| Compound | Symmetry | System | Method | Result |
|---|---|---|---|---|
| GaInO$_{8}$P$_{2}$ | #5 | - | r2SCAN | min. optical phonon freq. at Γ (imag. as negative) 64.97 cm⁻¹ |
| Al$_{2}$CaMg$_{2}$ | #139 | - | HSE12s | min. optical phonon freq. at Γ (imag. as negative) 132.8 cm⁻¹ |
| Al$_{6}$NiRu$_{5}$ | #123 | - | PBEsol | min. optical phonon freq. at Γ (imag. as negative) 71.90 cm⁻¹; 300 K lattice-scattering resistivity in the basal plane 8.859 μΩ·cm; 300 K lattice-scattering resistivity along c 18.61 μΩ·cm; electron-phonon coupling strength λ 0.328; electron mean free path λ (300 K) 8.480 nm |
| Cr$_{2}$Ti | #227 | -0.5% strain applied along the [111] axis | HSE06 | min. optical phonon freq. at Γ (imag. as negative) 243.2 cm⁻¹ |
| CuSr | #63 | - | SevenNet-0 (machine-learned potential) | min. optical phonon freq. at Γ (imag. as negative) 78.92 cm⁻¹ |
| AuBaFSe | #129 | - | PBEsol | min. optical phonon freq. at Γ (imag. as negative) -56.04 cm⁻¹ |
| Se$_{2}$Ta | #166 | (0001) in-plane biaxial strain of +2% | HSE06+D3(BJ) | min. optical phonon freq. at Γ (imag. as negative) 155.8 cm⁻¹ |
| Al$_{2}$Co$_{3}$Ge | #123 | - | HSE06 | min. optical phonon freq. at Γ (imag. as negative) 109.9 cm⁻¹ |
| AlLuO$_{3}$ | #11 | - | MACE-MPA-0 (machine-learned potential) | min. optical phonon freq. at Γ (imag. as negative) 76.30 cm⁻¹ |
| CuGa$_{3}$In$_{2}$O$_{6}$ | #12 | (001) in-plane biaxial strain of +1.5% | MACE-MPA-0 (machine-learned potential) | min. optical phonon freq. at Γ (imag. as negative) 47.71 cm⁻¹ |
| α-PbO2-type SnO2 | Pbcn | +0.8% biaxial strain in the (001) plane | PBEsol | min. optical phonon freq. at Γ (imag. as negative) 135.5 cm⁻¹ |
| Ni$_{3}$Rh | #139 | lattice parameters set to CoNi$_{3}$ values | PBEsol | min. optical phonon freq. at Γ (imag. as negative) 216.2 cm⁻¹ |
| As$_{2}$F$_{2}$H$_{4}$Sn | #12 | - | LDA | min. optical phonon freq. at Γ (imag. as negative) 49.66 cm⁻¹ |
| AgAuCuVTe4 | P222 | - | PET-MAD-S 1.6 (machine-learned potential) | min. optical phonon freq. at Γ (imag. as negative) 36.05 cm⁻¹ |
| Br$_{2}$H$_{5}$N | #44 | - | vdW-DF3-opt1 | min. optical phonon freq. at Γ (imag. as negative) 63.56 cm⁻¹ |
| LaO$_{4}$V | #88 | - | HSE06 | min. optical phonon freq. at Γ (imag. as negative) 107.0 cm⁻¹ |